Formula & Symmetry & Functional & Resistivity times mean free path along worst axis [×10⁻¹⁶ Ω m²] & Spin polarisation of current [%] \\
\hline
MnFe2 & Cmcm & r²SCAN & 13.1 & 71 \\